First-principles data

Compound & Symmetry & System & Functional & Result \\
\hline
alpha-KMo2O2(PO4)(P2O7) & - & - & r²SCAN+U & calculated minimum direct energy gap 2.73 eV \\
CaPt2AlGe & P4/nmm & - & r²SCAN & shortest Pt–Ge distance 2.49 Å; shortest Pt–Al distance 2.53 Å; shortest Ca–Ge distance 3.17 Å \\
Aurivillius-phase BaBi2Ta2O9 & I4/mmm & - & r²SCAN shifted to the HSE06 gap+SOC & long-wavelength index of refraction 2.30; electronic contribution to the dielectric constant 5.29; optical constant n at 589 nm 2.38; birefringence in the long-wavelength limit 0.068; birefringence at 589 nm 0.075; Abbe no. 21 \\
Hf2Pd2Sn & P4/mbm & - & r²SCAN & absorptive part of the interband relative permittivity at 3 eV 17; absorptive part of the interband relative permittivity at 5 eV 9.2 \\
Zr2CoB6 & Pbam & - & r²SCAN & volume 9.3 A^3/atom \\
ScHfFeCu & P4mm & - & r²SCAN & ε′(633 nm) 0.74; imaginary part of the relative permittivity at 633 nm 13 \\
Ti4In3 & P6_3/m & - & r²SCAN & shortest Ti–In distance 2.82 Å \\
Sc2ZrZn & P4mm & - & r²SCAN & calculated band gap 0.00 eV \\
Y2Cu16Zn & R3m & - & r²SCAN & worst-axis resistivity scaling figure of merit ρ_0 × λ 12.4 ×10⁻¹⁶ Ω m² \\
K3Ba2WO6 & P-1 & - & r²SCAN+U & magnetic polarization J 0.054 T \\
Li2Tl2ThS4 & C2/m & - & r²SCAN+SOC & spin splitting ΔE_VB 0.00 meV; spin-splitting parameter α of the valence band 0.00 eV Å; conduction-band spin splitting 0.00 meV; conduction-band spin-splitting coefficient α 0.00 eV Å \\
Li2TlAsBr6 & R-3 & - & r²SCAN+rVV10 & average atomic basin volume of lithium from Bader analysis 3.8 Å^3; average atomic basin volume of thallium from Bader analysis 33.6 Å^3; average atomic basin volume of arsenic from Bader analysis 15.7 Å^3; average atomic basin volume of bromine from Bader analysis 36.8 Å^3 \\
Cd6NiO8 & Fm-3m & - & HSE06 & calculated band gap 1.73 eV \\
Nb14VRu & P4/mmm & - & r²SCAN & formation energy per atom -0.06 eV per atom \\
Y3Co2Ni & P4/mmm & - & r²SCAN & CIE L* 74; a* 3; CIE 1976 b* coordinate 2; colour coordinate C* (CIELAB) 3 \\
Fr2ZrI6 & Fm-3m & - & r²SCAN & r²SCAN energy gap without spin-orbit interaction 2.06 eV \\
LaMg6Ag4 & P-6m2 & - & r²SCAN & wavelength of the reflectance dip 490 nm; reflectance at the dip minimum 55 % \\
Ti5NbFe4 & P4/mmm & - & r²SCAN & absorptive part of the interband relative permittivity at 3 eV 31; absorptive part of the interband relative permittivity at 5 eV 11 \\
C16H14CuO6 & P2_1/c & - & r²SCAN+rVV10 & C46 -2.1 GPa \\
RbPuO3(SeO3) & P1 & - & r²SCAN+U & rubidium 4p occupation number per atom 6.0; occupied Rb 4p band center relative to the valence band maximum -8.45 eV; plutonium 6d occupation number per atom 1.6; occupied Pu 6d band center relative to the valence band maximum -3.51 eV; plutonium 5f occupation number per atom 4.8; occupied Pu 5f band center relative to the valence band maximum -1.87 eV \\
SnGeO3 & P21/c & 119Sn Mössbauer spectrum & r²SCAN+rVV10 & isomer shift at Sn nuclei (CaSnO3 or SnO2 standard) 3.22 mm/s; QS(Sn) 1.84 mm/s; electric field gradient (EFG) V_zz at tin nuclei -21.2 ×10²¹ V/m²; EFG asymmetry (Sn) 0.52 \\
LaRh2Sb2 & P4/nmm & Sb-121 Moessbauer spectrometry & r²SCAN & mean IS (vs. InSb) 1.76 mm/s \\
Ti2PdPtGe2 & Pm & - & r²SCAN & titanium 3d occupation number per atom 2.8; occupied Ti 3d band center relative to the valence band maximum -1.84 eV; palladium 4d occupation number per atom 9.1; occupied Pd 4d band center relative to the valence band maximum -4.19 eV; platinum 5d occupation number per atom 8.8; occupied Pt 5d band center relative to the valence band maximum -4.30 eV \\
ZnNiPtO4 & Imma & - & r²SCAN+U & shear modulus 60.7 GPa; E-modulus 164 GPa; transverse contraction ratio 0.35; calculated density 8.29 g/cc; hydrostatic bulk modulus 175 GPa; A_U 0.38 \\